Simulation summary

[HSE] MoW8(110) [I4/mmm, No. 139], d_slab = 20.0 Å: density of states within about 0.2 eV of the Fermi energy = 0.431 states/eV per atom